crystal & case & method & remark & result \\
\hline
free-standing (211) slab of antipolar orthorhombic (Pbca) HfO2 with 5 cation layers & top and bottom surfaces each with 4 H2O added per 89 Å², Miller indices of the 10.0 × 5.2 × 5.0 Å cell & one-shot HSE06 on r²SCAN+rVV10 orbitals and geometries & not checked against measurements; sensitive to the arrangement of H; the k-mesh can miss a band edge & IP (surface with the higher vacuum level) 7.41 eV; ionisation energy on the lower-vacuum-level side 7.20 eV; E_EA on the high-vacuum-level side of the film 1.38 eV; electron affinity (E_vac − E_C), lower-E_vac surface 1.17 eV; calculated bandgap energy (counting any surface states) 6.03 eV \\
freestanding Hf0.5Zr0.5O2 membrane with (001) faces and 3 cation layers, derived from the tetragonal P42/nmc polymorph & indices defined for lattice constants 3.6, 3.6, 5.2 Å, hafnium and zirconium occupying alternate planes, nothing adsorbed & r²SCAN+rVV10 & not checked against measurements; the k-mesh can miss a band edge & mean ionization potential (IP) of the top and bottom surfaces 7.62 eV; mean electron affinity of the two faces 3.48 eV; calculated bandgap energy (counting any surface states) 4.14 eV \\
freestanding ZrO2 membrane with (101) faces and 4 cation layers, derived from the polar oIII polymorph (Pca2_1) & c as the polar axis, uptake of 3 H2O per surface plus transfer of 1 H⁺ from the positive to the negative surface, cell area 37 Å² & r²SCAN+rVV10 & the same calculation in HSE06 missed its lab check; sensitive to the arrangement of H; the k-mesh can miss a band edge & bulk-referenced IP on the positive side of the polarization 5.56 eV; bulk-referenced ionization potential of the negatively polarized surface 5.91 eV \\